Compound  Theory  Energy change from the start [eV]
Si: silicon with 1 F, 1 Sb and 1 Si added, structure 2a0006  Ours   (PBEsol)  -0.20